First-principles data

With DFT (r2SCAN), we obtain for substitutional Co on Ni sites at the Σ3 (111)[1-10] STGB in CsCl-structured NiAl (boundary loaded with 3.52 solute atoms per nm²) a minimum Co-Al distance of 2.48 Å, a minimum Co-Ni distance of 2.75 Å, a Bader partial charge on the Co solute of -1.67 e and a Δδ_n (normal expansion, relative to clean GB) of 0.00 Å.